formula & system & functional & remark & result \\
\hline
clean Si(001)-2×1, strained by +1.5% in its plane & reaction Si2H6(g) → Si2H5* + H* (dissociative adsorption) at the two atoms of one dimer (bare Si and bare Si), 2.44 nm² cell & RPBE//r2SCAN+rVV10 & not checked against measurements & adsorption energy before reaction (negative if bound) 0.12 eV; reaction energy relative to the separated reactants -1.63 eV \\
α-cristobalite SiO2(101) with 4.9 Si-CH3 per nm² & etch step (*O)3Si(CH3) + H2O(g) → (*O)2Si(CH3)(OH) + *OH (H2O breaking the Si-O back bond), 1.63 nm² cell & r2SCAN+rVV10 & not checked against measurements & reactant adsorption energy (negative if bound) -0.41 eV; reaction energy from separated reactants to product 1.00 eV; reaction energy ΔE at the best site identified (product minus isolated reactants) -0.10 eV \\